Formula	Space group	Case	Functional	Remark	Result
gallium nitride	-	P–vacancy defect pair (P(N)–V(N)), most favourable atomic arrangement for each defect charge	DD-r2SCAN	not checked against measurements	minimum eigenvalue of the elastic dipole tensor P(q = -1), electron chemical potential at the VBM (positive for a defect that expands the host) 5.5 eV; intermediate principal value of the elastic dipole tensor (positive = expansive) for charge state -1, Fermi level at the VBM 12.4 eV; P_1 in the -1 charge state for E_F = E_v (elastic dipole principal values ordered P_1 ≥ P_2 ≥ P_3, positive for dilatation of the crystal) 30.7 eV
Al interstitial in hydrogenated amorphous silicon nitride (a-SiN:H, 20 at.% H)	-	+1 charge state, average over supercells	r²SCAN	the glass is a bond-switching model; the guest binds to a flaw of the glass in some cells	Al Bader charge, initial configuration of migration 2.48 e; net magnetic moment (spin) before the hop 0 μ_B; Al nearest-neighbor distance before migration 1.68 Å; initial-state strain energy of the glass matrix for migration 6.06 eV
monoclinic hafnium oxide	-	F–N defect pair (F(O)–N(O)), charge 0, on the O site with 3 Hf at 2.04 to 2.14 Å and the O site with 4 Hf at 2.14 to 2.25 Å, atom: N with 4 Hf at 2.11 to 2.19 Å, 1 F at 2.54 Å and 3 O at 2.63 to 2.72 Å, part of the defect	HSE06 ΔSCF on r2SCAN geometries	such values missed their lab check	ΔE_B(N 1s) relative to N_O (q = -1) 0.38 eV
the gas-phase reaction Fe(thd)3 → Fe(thd)2 + thd	-	thd: 2,2,6,6-tetramethyl-3,5-heptanedionato	a collision-limit estimate on PBE0-D3(BJ)	not checked against measurements; a ground state's spin is unsure	log10(k∞,max/s⁻¹) at 200 °C -4.1; log10(k∞,max/s⁻¹) at 300 °C 0.5; log10(k∞,max/s⁻¹) at 400 °C 3.7
gaseous Ru(dmbd)(CO)2⁻	-	doublet, anion of: dicarbonyl(2,3-dimethylbutadiene)ruthenium	ωB97X-D3(BJ)	-	Hirshfeld atomic charge of Ru 0.18 e; Hirshfeld charge on the 2,3-dimethylbutadiene ligand -0.60 e; net Hirshfeld charge of each carbonyl (CO) ligand -0.28 e; Hirshfeld atomic spin population of ruthenium 0.56; Hirshfeld spin population on the 2,3-dimethylbutadiene ligand 0.17; Hirshfeld spin per CO 0.13
gaseous HfF4(CO)⁺	-	doublet, in loosely held pieces, cation of: carbonyltetrafluorohafnium	ωB97X-D3(BJ)	DFT may falsely share the charge between the ion's pieces	zero-point energy 0.394 eV; lowest harmonic frequency 20 cm-1; largest harmonic wavenumber 2184 cm-1
initially clean monoclinic ZrO2(-111) with 10.5 O per nm² each replaced by 2 F	-	reaction O(surface) + F2(g) → 2 F(surface) + 1/2 O2(g), A = 1.33 nm² per surface cell	RPBE//r2SCAN+rVV10	not checked against measurements; a rebuilt layer, which a real surface needn't reach	coverage-averaged reaction energy, 0 → this coverage -4.21 eV
bare (0001)-oriented ruthenium surface	-	N atom (in C10H24N3W; bonded to 2 C and W) of reacted W(NtBu)2(NMe2)2 (split into C10H24N3W (on Ru) and C2H6N (on Ru)), surface coverage 0.63 nm⁻²	PBEsol ΔSCF on r2SCAN+rVV10 geometries	its lab check passed, but had no case like this; other products may be lower	N 1s binding energy (referenced to the Fermi level, calibrated to one measured line) 398.33 eV
interstitial H in amorphous InGaZnO4	-	168-atom sample no. 2	HISS	a learned potential made the glass; not checked against measurements	E_CBM − ε(+1/-1) for the lowest-energy site at each q (hydride only at q = -1) -0.44 eV; E_c − E(+1/-1), lowest-energy site for each charge state -0.40 eV
oxidative addition [Ir(Me-amd)(CO)2] + HCl → [IrH(Me-amd)Cl(CO)2] in the gas phase	-	Me-amd: N,N'-dimethylacetamidinate	PBE0-D3(BJ)//ωB97X-D3(BJ)	the same calculation in ωB97M-V missed its lab check on transition metals' reaction enthalpies; the path may end in a higher isomer of the product	enthalpy change from reactants to products at 298 K -72.2 kJ/mol
polar orthorhombic (Pca21) ZrO2 with Sr on 3.12% of the cation sites and compensating vacancies on 1.56% of the O sites	-	clamped to the polar phase's (001) plane at 0% biaxial strain, in its own lowest orientation, one quasi-random Zr31SrO63 cell	HSE06 on r2SCAN+rVV10 geometries	not checked against measurements	theoretical bandgap (counting any defect levels) 5.07 eV
amorphous In-Ga-Zn-O (In:Ga:Zn = 4:2:3)	-	In atom (bonded to 6 O; 3.79 Å from the defect) at an O vacancy holding one H (charge -1; as H on metal; the missing O was bonded to 1 In, 1 Ga and 1 Zn; nearest metals Ga at 1.4 Å, In at 1.8 Å, Zn at 2.2 Å, In at 3.2 Å and Zn at 3.3 Å)	LAK on r2SCAN geometries	such values missed their lab check, which had only other elements; a learned potential made the glass; it may ionize in a larger cell; metals trap two of the electrons, and in HSE06 such forms are almost never as stable as charge +1	¹¹⁵In C_Q 228 MHz
rhodium	Fm-3m, no. 225	under [110] uniaxial tensile stress	r²SCAN	-	minimum phonon frequency over q-points commensurate with a small supercell at a tensile strain of 7.5% (excluding acoustic modes at Γ, imaginary given as negative) 1.62 THz
fully oxygen-covered TiN(111), with the O adatoms extending the N sublattice and a third of them carrying H	-	N atom (in C6H16N, which has no bond to the surface; bonded to H and 3 C; donating an H bond to O) of reacted NEt3 (turned into C6H16N (with H from the slab, with no bond to the surface)), surface coverage 1.08 nm⁻²	RPBE ΔSCF on r2SCAN+rVV10 geometries	its lab check passed, but had no case like this; an idealized termination; other products may be lower; the hole is probably overscreened in this small cell; a charge-transfer final state, so the main line may lie higher	N 1s binding energy (referenced to the Fermi level, calibrated to one measured line) 402.65 eV; E_B(N 1s) − E_B(substrate N 1s) 5.43 eV
gas-phase reaction Al(CH3CH2CH2CH2)(CH3)2 → AlH(CH3)2 + CH3CH2CHCH2	-	-	CCSD(T)//PBE0-D3(BJ)	the same calculation in ωB97M-V missed its lab check	molar enthalpy of reaction at 298 K 112.1 kJ/mol
clean β-Si3N4(0001) surface	-	O atom (bonded to 2 Si of the surface) of reacted O3 (split into O (on Si) and O2 (on N and Si)), surface coverage 0.67 nm⁻²	r2SCAN on r2SCAN+rVV10 geometries	the surface is metastable, as it has a lower form; other products may be lower	ground-state Bader charge of O -1.61 e; Bader charge of O with the core hole (hole charge included) -0.92 e; extra electrons in the adsorbate's Bader volumes with the core hole relative to the ground state (overestimate of charge transfer) 0.31
zinc-blende AlP	F-43m	Mg on Al's site, charge -1	r²SCAN	-	Mg displacement from the ideal lattice site 0.00 Å
Mo	Im-3m	Nb migration by the vacancy mechanism, on Mo's site, paired with a vacancy of Mo	PBEsol on r2SCAN geometries	not checked against measurements	E_m (3D) 1.26 eV; maximum saddle-point energy of the dopant-moving jumps, with the lowest dopant–vacancy pair as zero 1.08 eV; solute–vacancy binding energy (positive = attractive) -0.01 eV
gaseous Se(NH2)(NEtMe)	-	name: amido(ethylmethylamido)selenium	CCSD(T)//ωB97X-D3(BJ)	not checked against measurements	vertical IE 8.52 eV
amorphous In-Ga-Zn-O (In:Ga:Zn = 3:1:1)	-	O atom (of a hydroxyl; neighbours Zn at 1.95 Å (which has 4 O), Zn at 2.03 Å (4 O), In at 2.18 Å (5 O); H at 0.969 Å; 0.97 Å from the defect) at interstitial H (charge -1; as a hydroxyl; nearest metals Zn at 2.3 Å, Zn at 2.5 Å, In at 2.5 Å, In at 2.8 Å and Ga at 3.0 Å)	HSE06 ΔSCF on r2SCAN geometries	a learned potential made the glass; metals trap two of the electrons, and in HSE06 such forms are almost never as stable as charge +1; includes a lasting rearrangement of the glass; without the cell's charged background, about 0.2 eV higher per unit of positive charge	core-electron binding energy shift ΔCEBE of O 1s from the O mean in the defect-free film 1.76 eV
am-Al2O3 with a surface OH concentration of 7.2 per nm²	-	Hf atom (in C12H33HfN4; bonded to 4 N, and to O of the surface) of reacted Hf(NEtMe)4 (turned into C12H33HfN4 (with H from the slab, on O)), surface coverage 0.45 nm⁻²	r2SCAN+rVV10	one small patch, and a learned potential made the glass; the surface is metastable, as it has a lower form; other products may be lower	distance from Hf to its nearest bonded N neighbour 2.04 Å; longest Hf-N bond distance 2.33 Å; Hf–O bond length to the surface 2.18 Å; height above the topmost non-hydrogen atom of the adsorbate-free surface 1.6 Å
an O vacancy with added H near the interface of amorphous Al2O3 on bixbyite In2O3(001)	-	1.2 Å into the amorphous Al2O3 from interface 1	HSE	one site in one model; shallow levels aren't counted; the passivant doesn't stay bonded at the defect; includes a wider rearrangement of the stack; its depth differs with its charge	charge state stable throughout the bixbyite In2O3 bandgap 3 e
4H-silicon carbide	-	substitutional S on the Si site, quasi-cubic (k) Si site, total magnetic moment 0 μB for q = 0 and 1 μB for q = -1, metastable configuration for q = 0	HISS	such values missed their lab check	reorganisation energy λ for q = 0, starting at the q = -1 equilibrium geometry 0.59 eV; Huang–Rhys factor on the q = 0 potential energy surface, starting from the q = -1 structure 7.1; effective phonon energy ħΩ in charge state 0, along the 0/-1 configuration coordinate 79 meV; reorganisation energy λ for q = -1, starting at the q = 0 equilibrium geometry 0.53 eV; Huang–Rhys factor on the q = -1 potential energy surface, starting from the q = 0 structure 7.0; effective phonon energy ħΩ in charge state -1, along the 0/-1 configuration coordinate 70 meV
copper	Fm-3m, no. 225	Pb_Cu at the (111) intrinsic stacking fault	r²SCAN	this method missed its lab check	Δγ per 1% of sites (dilute random solution estimate) -6.7 mJ/m²
bcc Mo(110)/B20 PdAl(001) interface	-	from bottom to top, interface supercell of 20:6 surface cells, strain no more than 0.9%, close-packed rows 5° off those of the crystal before	LAK + Landauer transport	the same calculation in r2SCAN missed its lab check on sharp joins of pure metals; an idealized interface	AR 3.30 fΩ m²; average electron reflection coefficient, incident from the bottom Mo 81.7 %; ⟨R⟩ from the top PdAl side 49.7 %; Landauer conductance divided by cross-sectional area 0.1994 ×10¹⁵ S/m²
HfF4(100) with a single HfF4 unit added	-	reaction Hf* + F* + SiBr4(g) → HfBr* + SiFBr3(g) at the added Hf atom (originally bonded to 6 F), A = 1.52 nm² per surface cell	r2SCAN+rVV10	not checked against measurements	reaction energy of the ligand uptake step -0.28 eV
gas-phase reaction Zr(nBu)(NMe2)3 → Zr(NMe2)3 + nBu	-	-	ωB97M-V//PBE0-D3(BJ)	not checked against measurements	bond dissociation energy at 298 K (as an enthalpy) 296.3 kJ/mol; reaction free energy at 298 K and 1 bar 238 kJ/mol; reaction free energy at 500 K and 1 bar 196 kJ/mol; reaction free energy at 700 K and 1 bar 155 kJ/mol
cobalt aluminide	Pm-3m, no. 221	F(i) migration	PBEsol + harmonic transition-state theory on rescaled r2SCAN geometries and vibrations	not checked against measurements; run without spin, though r2SCAN would give the crystal moments; most of the impurity would be trapped at vacancies, so a measured diffusivity would be lower	log₁₀[D(100 °C)/(m² s⁻¹)] -10.2; log₁₀[D(400 °C)/(m² s⁻¹)] -8.8; log₁₀[D(800 °C)/(m² s⁻¹)] -8.1; diffusion E_a (local Arrhenius slope, 400 °C) 0.24 eV; log10 of the diffusion pre-exponential factor D_0 (m²/s) at 400 °C -6.9
breaking of the silicon-silicon bond in SiH2(OH)-SiF3 (a molecular model of silicon) by the OH⁻ ion in water	-	with 3 extra explicit water molecules and 1 M etchant, via an associative route	DLPNO-CCSD(T)/CBS//B3LYP-D4 plus ωB97M-V/SMD solvation	this method missed its lab check	Gibbs free energy of the product complex relative to the separated reactants at 25 °C -114.4 kJ/mol
gaseous tetrakis(diethylamido)hafnium (Hf(NEt2)4)	-	Hf atom (bonded to 4 N), free molecule	HSE06 ΔSCF on r2SCAN+rVV10 geometries	its lab check passed, but lacked some of these elements; its calibration, in a metal, may not carry over; less sure for a transition metal in a compound	Hf 4f7/2 XPS binding energy on the vacuum scale with single-line experimental calibration 20.05 eV
silicon	-	C–O defect pair (C(i)–O(i)), q = +1, point group Cs	RPBE at r2SCAN's lattice	-	mean C–Si distance over 3 neighbors of the defect C atom in a 64-site cell with one k-point 1.807 Å; mean O–Si distance over 2 neighbors of the defect O atom in a 64-site cell with one k-point 1.781 Å
rutile TiO2	-	(110) film strained 50% of the way to the lattice of RuO2, space group Cmm2, the ideal rutile cell's axes a ≤ b	GGA-PBEsol	the same calculation in r2SCAN+rVV10 missed its lab check; functionals disagree on how polar it is; the cell is polar, so this may be a frozen ferroelectric's response; r2SCAN+rVV10 missed a lab check of how strain shifts anatase's soft mode; undoped rutile TiO2 comes out much too soft	soft-mode frequency along the a axis 113 cm-1; b-axis soft-mode frequency 113 cm-1; c-axis soft-mode frequency 125 cm-1; a-axis soft-mode contribution normalized to the a-axis ionic dielectric constant 0.63; fractional soft-mode contribution to ε_ion along b 0.63; soft-mode share of the c-axis lattice permittivity 0.21